a 4-atom Al cluster on a free monolayer of MoS2, with one top S in 16 missing (lowest flat-lying form) was studied in r2SCAN+rVV10 (remark: the flat form isn't level), where its r_min(Al-Al) within the cluster equals 2.66 Å, its closest contact with a surface S atom equals 2.53 Å, its Q_Bader of the cluster equals 2.74 e, its net Hirshfeld spin moment of the cluster equals 0.0 μ_B and its energy to detach the cluster from the support with its shape held frozen (positive if bound) equals 5.83 eV.
cluster of 4 Al atoms on W(110) (most stable of the structures adsorbed flat) was studied in r2SCAN+rVV10, where its r_min(Al-Al) within the cluster equals 2.70 Å, its closest contact with a surface W atom equals 2.62 Å, its Q_Bader of the cluster equals 2.60 e, its net Hirshfeld spin moment of the cluster equals 0.0 μ_B and its energy to detach the cluster from the support with its shape held frozen (positive if bound) equals 12.16 eV.
Within r2SCAN+rVV10, an adsorbed Al3 cluster on fully H-capped 4H-SiC(0001) (one Si–H bond per top-layer Si) (lowest in energy among the heaped or upright isomers) is found to have a r_min(Al-Al) within the cluster of 2.50 Å, a closest contact with a surface H atom of 2.87 Å, a Q_Bader of the cluster of 0.05 e, a net Hirshfeld spin moment of the cluster of 0.9 μ_B and an energy to detach the cluster from the support with its shape held frozen (positive if bound) of 0.27 eV.
Within r2SCAN+rVV10, a 3-atom Al cluster adsorbed on Si(111) whose top Si atoms each carry one CH3 (most stable of the structures adsorbed flat) is found to have a r_min(Al-Al) within the cluster of 2.50 Å, a closest contact with a surface H atom of 3.53 Å, a Q_Bader of the cluster of 0.06 e, a net Hirshfeld spin moment of the cluster of 0.9 μ_B and an energy to detach the cluster from the support with its shape held frozen (positive if bound) of 0.26 eV.
aluminum cluster (n = 4) on a bare ZrN(100) substrate (lowest in energy among the heaped or upright isomers) was studied in r2SCAN+rVV10, where its r_min(Al-Al) within the cluster equals 2.63 Å, its closest contact with a surface N atom equals 2.00 Å, its Q_Bader of the cluster equals 0.25 e, its net Hirshfeld spin moment of the cluster equals 0.0 μ_B and its energy to detach the cluster from the support with its shape held frozen (positive if bound) equals 8.15 eV.
Al3/Al(111) (most stable of the structures adsorbed flat) was studied in r2SCAN+rVV10, where its r_min(Al-Al) within the cluster equals 2.70 Å, its closest contact with a surface Al atom equals 2.66 Å, its net Hirshfeld spin moment of the cluster equals 0.0 μ_B and its energy to detach the cluster from the support with its shape held frozen (positive if bound) equals 5.66 eV.
cluster of 2 Al atoms on Cu(100) (most stable of the structures adsorbed flat) was studied in r2SCAN+rVV10, where its r_min(Al-Al) within the cluster equals 2.65 Å, its closest contact with a surface Cu atom equals 2.40 Å, its Q_Bader of the cluster equals 1.86 e, its net Hirshfeld spin moment of the cluster equals 0.0 μ_B and its energy to detach the cluster from the support with its shape held frozen (positive if bound) equals 6.09 eV.
Within r2SCAN+rVV10, a 6-atom Al cluster on hydroxylated α-Al2O3(0001), with 15.3 bridging OH per nm² (lowest in energy among the heaped or upright isomers) is found to have a r_min(Al-Al) within the cluster of 2.49 Å, a closest contact with a surface O atom of 1.90 Å, a net Hirshfeld spin moment of the cluster of 0.0 μ_B and an energy to detach the cluster from the support with its shape held frozen (positive if bound) of 3.78 eV.